First-principles data

Q: What does Stillinger-Weber (force field) give for hawleyite (cadmium sulfide) (-0.75% [111] uniaxial strain)?
A: The energy relative to the unstrained structure is 0.488 meV/atom and the uniaxial stress (tension positive) is -0.839 GPa.

Q: What does PET-OMat-S (machine-learned potential) give for α-germanium nitride ((0001) plane strained biaxially by +0.5%)?
A: The energy relative to the unstrained structure is 0.678 meV/atom and the half-trace of the in-plane stress tensor (compression negative) is 1.682 GPa.

Q: What does DFT-LDA give for Cd2PI [P3m1] (-0.8% biaxial strain in the (0001) plane)?
A: The volume is 29.8 Å³/atom.

Task: estimate the DFT (PBE) result for PbTiO3 [Pm-3m] (on the lattice of PbSnO3) (remark: doubtful).
Answer: electron effective mass 0.77 m0